First-principles data

With r2SCAN meta-GGA, we obtain for a neutral O interstitial defect in TiSn₂PtSe₈ (No. 156) (supercell size: 36 atoms) a calculated energy separation between the highest filled and lowest empty states of 0.071 eV.
With DFT-LDA, we obtain for a substitutional Ir atom in Ge (No. 164) (substitution level 1/36) (remark: doubtful: it includes the strain energy of another functional's geometry) a ΔE_sub of 0.81 eV.
With r2SCAN meta-GGA, we obtain for O substituting for B in hP16-WB3 (P63/mmc) (1 in 36) (remark: doubtful: a label or description may not fit the structure that was computed) a doped-site bond distance d_avg, averaged over the 3 nearest neighbours of 1.916 Å.
Calculations on Sc3PdO (I4/mcm) with r2SCAN meta-GGA yield a density of states within about 0.2 eV of the Fermi energy of 0.828 states/eV per atom.